Calculated properties

[r2SCAN meta-GGA] rhombohedral Ru₂Ir₂CuAl₃ (112̄0) surface in R3̄m, 8.4 Å film: density of states N(E) averaged over approximately E_F ± 0.2 eV = 0.832 states/eV per atom